At the HSE06 level, Tl2SrTe2 in R-3m shows a calculated least direct gap of 1.90 eV and a calculated band gap with spin-orbit coupling of 1.29 eV.

At the HSE06 level, Rb3Ba5TiNb2VO15(O2) in #1 shows a calculated least direct gap of 4.83 eV and a calculated band gap with spin-orbit coupling of 4.82 eV.

At the r2SCAN+rVV10 level, LiSiB6 in #64 shows a calculated least direct gap of 2.39 eV.

According to r2SCANh, Li2Mo3S4 in #1 has a calculated least direct gap of 2.29 eV, a calculated band gap with spin-orbit coupling of 2.18 eV, a density of 4.84 g/cm³ and an energy above competing phases of -22 meV/atom.

According to PBE0, Lu3YO6 in #148 has a calculated least direct gap of 6.18 eV, a density of 8.25 g/cm³ and an energy above competing phases of 45 meV/atom.

According to HSE06, Rb2TiO3 in #64 has a calculated least direct gap of 5.64 eV and a calculated band gap with spin-orbit coupling of 5.62 eV.

According to HSE06, Cs2GaAlSe3S in #15 has a calculated least direct gap of 3.08 eV and a calculated band gap with spin-orbit coupling of 3.06 eV.

According to r2SCAN+U, Cu2Ti5O12 in P21/c has a calculated least direct gap of 1.94 eV.

According to HSE06, LiNbN2 in #62 has a calculated least direct gap of 2.10 eV.

At the HSE06 level, KLiO in Cmce shows a calculated least direct gap of 4.00 eV, a density of 2.33 g/cm³ and an energy above competing phases of 7 meV/atom.

According to HSE06, SnO2 in #12 has a calculated least direct gap of 3.37 eV, a density of 6.55 g/cm³ and an energy above competing phases of 60 meV/atom. Experimentally, SnO2 (P42/mnm) has a band gap of 3.6 eV (n-type). Experimentally, SnO2 (cassiterite (rutile type), P42/mnm) has a density of 6.8 g/cm³.

At the HSE06 level, Mg6Ge9N16 in #1 shows a calculated least direct gap of 2.98 eV.

According to HSE06, MgZnAl2GeTe3 in Pc has a calculated least direct gap of 1.93 eV, a density of 4.29 g/cm³ and an energy above competing phases of 36 meV/atom.

At the HSE06 level, Ag2BeSiO4 in Pca21 shows a calculated least direct gap of 2.33 eV, a calculated band gap with spin-orbit coupling of 2.31 eV, a density of 5.87 g/cm³ and an energy above competing phases of 33 meV/atom.

According to HSE06, Ga2(NH2)F5 in #5 has a calculated least direct gap of 5.86 eV and a calculated band gap with spin-orbit coupling of 5.86 eV.

According to HSE06, CsMgBi in #129 has a calculated least direct gap of 1.10 eV and a calculated band gap with spin-orbit coupling of 0.40 eV.

At the HSE06 level, Bi2ZnTe2S2 in R-3m shows a calculated least direct gap of 1.25 eV and a calculated band gap with spin-orbit coupling of 0.28 eV.

According to HSE06, CsPb in #142 has a calculated least direct gap of 0.76 eV and a calculated band gap with spin-orbit coupling of 0.69 eV.

At the HSE06 level, Sr4Al6O13 in I-43m shows a calculated least direct gap of 4.91 eV.

At the HSE06 level, Tl2ZnGeTe4 in #121 shows a calculated least direct gap of 0.72 eV and a calculated band gap with spin-orbit coupling of 0.56 eV.

According to HSE06, ZnBeO2 in #230 has a calculated least direct gap of 3.97 eV.

According to HSE06, MgAlBO4 in Pnma has a calculated least direct gap of 8.41 eV.

At the HSE06 level, SbAsPCl13 in Cmc21 shows a calculated least direct gap of 3.17 eV.

At the HSE06 level, LiCuZn2Ga2Si6S6 in C2/m shows a calculated least direct gap of 1.25 eV.

According to r2SCAN, AlF in #216 has a calculated least direct gap of 0.29 eV.

According to HSE06, BaSm2PdO5 in #127 (remark: 4f levels left out) has a calculated least direct gap of 4.13 eV.

At the HSE06 level, MgCdAlSi2N5 in P21 shows a calculated least direct gap of 4.28 eV, a calculated band gap with spin-orbit coupling of 3.86 eV, a density of 4.36 g/cm³ and an energy above competing phases of 62 meV/atom.

According to r2SCAN, MgHfSi2Te6 in #146 has a calculated least direct gap of 1.60 eV.

According to HSE06, LiInHfS4 in #91 has a calculated least direct gap of 2.55 eV.

At the r2SCAN level, CaPtSiO5 in P-1 shows a calculated least direct gap of 1.21 eV.

At the HSE06 level, Ag2S in #63 shows a calculated least direct gap of 1.85 eV, a calculated band gap with spin-orbit coupling of 1.84 eV and a density of 6.10 g/cm³. In experiments on Ag2S (P21/c), the band gap is 1.06 eV and the band gap is 1.14 eV. In experiments on Ag2S (acanthite, P21/c), the density is 7.2 g/cm³.

According to r2SCAN, BaRuO3 in P21/m has a calculated least direct gap of 0.53 eV.